DFT results

Ba2Bi4Sb [I4/mmm] by r2SCAN+rVV10 -> real relative permittivity (n² − k²) at 633 nm -13, ε2 at 633 nm 7.1